First-principles data

a free-standing α-PbO₂-type (Pbcn) TiO₂(100) slab with 5 cation layers (4.5 x 5.5 x 4.9 Å reference cell for hkl, uncovered surfaces) was studied in PBEsol on r²SCAN+rVV10 geometries (remark: not checked against measurements; these methods wrongly put other TiO2 phases below rutile), where its relative energy E_rel (bulk P42/mnm rutile = 0) equals 412.0 meV per cation and its bulk energy of the corresponding polymorph with respect to rutile (P42/mnm) equals -23.0 meV per cation.